NbMo3 in P2/m
functional: PBEsol
average Nb-site bond length (8 nearest neighbors): 2.741 Å